First-principles data

With DFT-r2SCAN, we obtain for SnPd2LaSb (#129) a volume of 23.0 Å³ per atom.